Simulation summary

rigid-ion Morse (force field) run on orthorhombic Si2GeO6 in C222, orthorhombic, +2% biaxial strain in the (001) plane, other dimensions held finished: energy relative to the unstrained cell = 9.722 meV/atom, mean in-plane stress, positive in tension = 5.065 GPa